revTPSS gives AlHf4N3 (space group P63/mmc, No. 194) a volumetric mass density of 12.00 g/cm³ and a total DOS at the Fermi energy of 0.24 per eV per atom.
HSE06 predicts that thallium carbodiimide (space group P-1, No. 2) has a calculated minimum vertical gap between the valence and conduction bands of 2.44 eV and a calculated E_gap with SO coupling of 2.02 eV.